Computed values

Formula, Space group, System, Theory, Distance between the Ga-As neighbours that the load stretches most (at 0% tensile strain) [Å], Distance between the Ga-As neighbours that the load stretches most (at 1% tensile strain) [Å], Distance between the Ga-As neighbours that the load stretches most (at 2.5% tensile strain) [Å], Distance between the Ga-As neighbours that the load stretches most (at 5% tensile strain) [Å], Distance between the Ga-As neighbours that the load stretches most (at 7.5% tensile strain) [Å], Distance between the Ga-As neighbours that the load stretches most (at 10% tensile strain) [Å]
GaAs (gallium monoarsenide), No. 216, "ordered alloy with aluminum at a site fraction x = 1/4 on the gallium sublattice, cell formula Ga3AlAs4, SG P-43m, charge 0, tensile axis [111], other σij = 0", r2SCAN, 2.457, 2.471, 2.494, 2.540, 2.594, 2.659